Simulation summary

* Hf3Rh2CuGaAl2 (Amm2): r2SCAN G 78.0 GPa, tensile modulus 201 GPa, lateral contraction ratio ν 0.29, crystallographic density Dx 10.4 g/cm^3, bulk modulus 161 GPa, universal anisotropy index A^U 0.60
* CuMg4O5 (C2/m): r2SCAN G 112 GPa, tensile modulus 271 GPa, lateral contraction ratio ν 0.22, crystallographic density Dx 4.26 g/cm^3, bulk modulus 154 GPa, universal anisotropy index A^U 0.45